Calculated properties

Formula, Space group, Method, Result
Zn3Cu13, P-6m2, r2SCAN, ratio of absorption cross-section to particle volume for a small sphere suspended in water at wavelengths of 400 to 700 nm 24 μm²/μm³; ratio of absorption cross-section to particle volume for a small sphere suspended in water at wavelengths of 700 to 1350 nm 1.7 μm²/μm³
Rh5Sc2GeB2, P4/mbm, r2SCAN, V/N 13 Å^3/atom